[HSE06] scandium indium aluminum nitride Sc3In2Al3N8 (P3m1, No. 156): calculated largest E_g near the Fermi energy = 2.430 eV, calculated HOMO-LUMO gap = 2.430 eV
[HSE06] sodium lanthanum tantalum oxide NaLa2TaO6 (R3, No. 146), nitrogen replacing oxygen (site 1 of 2), 1-in-24 replacement: calculated largest E_g near the Fermi energy = 2.648 eV, calculated HOMO-LUMO gap = 2.417 eV, M_tot per cell = 1 μ_B, maximum spin magnetic moment on a single atom = 0.704 μ_B